| Crystal | Space group | Case | Method | Result |
|---|---|---|---|---|
| Ca2SrTe3 | C2/m | C2/m site ordering | MACE-MPA-0 (machine-learned potential) | compression modulus 34 GPa |
| Co3SiGe2 | P-3m1 | - | DFT-r2SCAN | net spin moment 0.45 μ_B/atom |
| Hf2TeOH2Br2 | Pm | - | SevenNet-l3i5+D3(BJ) (machine-learned potential) | ΔHf -1.41 eV/atom |
| V2CoIrSi2 | P-4m2 | -1% uniaxial strain along [110] | DFT-HSE06 | calculated lowest direct band-gap energy E_dir 1.372 eV; total energy per atom referenced to zero strain 1.015 meV/atom; uniaxial normal stress (compression negative) -2.288 GPa |